## Ag3CuSe2 (R32), -1.5% biaxial strain in the (11-20) plane
vdW-DF-C09 results
density of states within about 0.2 eV of the Fermi level: 0.056 states/eV per atom
energy relative to the unstrained cell: 1.933 meV/atom
mean in-plane stress, positive in tension: -1.032 GPa

## In2B2PSb3 (P-4m2)
DFT (PBEsol) results
density of states within about 0.2 eV of the Fermi level: 0.105 states/eV per atom
shear modulus (Hill average): 30.41 GPa
Young's modulus (Hill average): 79.91 GPa
elastic constant C11: 108.5 GPa
elastic constant C12: 52.50 GPa
elastic constant C13: 51.68 GPa

## Co1 Ga2 Hg1 Sr1 (P4/mmm, #123)
hybrid DFT (HSE06) results
density of states within about 0.2 eV of the Fermi level: 0.404 states/eV per atom

## Pd5 Re1 (Cmmm, #65), (001) biaxial strain, ε∥ = +2.4%, ε⊥ = 0
optB88-vdW results
density of states within about 0.2 eV of the Fermi level: 0.984 states/eV per atom

## Al1 Ga1 Hf2 Rh2 (P-6m2, #187), using the Ti2Rh2GaAl cell parameters
optPBE-vdW results
density of states within about 0.2 eV of the Fermi level: 0.492 states/eV per atom

## C1 La5 Se4 (I4, #79)
BLYP results
density of states within about 0.2 eV of the Fermi level: 0.587 states/eV per atom

## Pt1 Te2 (P63mc, #186)
r2SCAN+D3(BJ) results
density of states within about 0.2 eV of the Fermi level: 0.316 states/eV per atom
energy relative to the octahedral (1T) structure: 14.87 meV/atom

## Al1 Mn2 Sn1 (P4/mmm, #123)
optB86b-vdW results
density of states within about 0.2 eV of the Fermi level: 0.921 states/eV per atom
mean Fermi velocity: 2.919 10⁵ m/s
spin polarisation near the Fermi level: -31.79 %
largest spin moment on one atom: 2.264 μB